Simulation summary

## monoclinic RbInAs₄ [C2, monoclinic]
HSE results
computed band gap: 1.76 eV

## stannite Cu₂ZnGeSe₄ [I-42m, tetragonal]
HSE results
computed band gap: 0.88 eV
measured: Cu2ZnGeSe4 (phase not stated): band gap 1.6 eV (direct)

## Ca3PbS4 [I4/mmm]
DD-RSH-CAM with spin-orbit coupling results
computed band gap: 1.55 eV

## orthorhombic BaPbGe [Pnma, orthorhombic]
HSE results
computed band gap: 0.42 eV

## monoclinic SnGeTeSe [P2₁/m, monoclinic]
HSE results
computed band gap: 0.59 eV

## rhombohedral ZnAl₄As₄S [R3m, rhombohedral]
r²SCAN results
computed band gap: 1.83 eV

## tetragonal Hf₄Zr₆Rh₉AuPb₂Bi₈ [P-4, tetragonal]
HSE results
computed band gap: 1.17 eV

## monoclinic KGaTe₂ [C2/c, monoclinic]
HSE results
computed band gap: 2.11 eV